Computed values

[HSE06 ΔSCF on r2SCAN+rVV10 geometries] hydroxyl-covered monoclinic HfO2(001) with a bridging OH density of 7.6 × 10¹⁴ cm⁻², surface Hf atom (bonded to 6 O, and to O of the adsorbate; 1.1 Å below the adsorbate-free surface's top heavy atom) beside reacted HCOOH (split into CHO2 (on Hf) and H (on O)), coverage 0.95 per nm² (remark: its lab check passed, but had no case like this; other products may be lower; less sure for a transition metal in a compound): core-level Hf 4f7/2 binding-energy shift (relative to the substrate's own line) = 0.45 eV